DFT results

dried a-SiO₂ substrate with strained Si exposed at the surface and free OH at 1.4 groups/nm², reaction BCl3 → BCl2* + Cl*, 1.45 nm² supercell / r2SCAN+rVV10 (remark: one patch of a glass that a learned potential made; the slab has a lower form) / length of the new Cl-Si bond in the product: 2.04 Å / length of the new B-O bond in the product: 1.34 Å